DFT results

Task: estimate the DFT-r2SCAN result for cubic lithium zinc antimonide.
Answer: relative energy of the ZrBeSi-type structure 99 meV/atom

Q: What does DFT-r2SCAN give for ZrRhBi in F-43m?
A: The relative energy of the ZrBeSi-type structure is 381 meV/atom.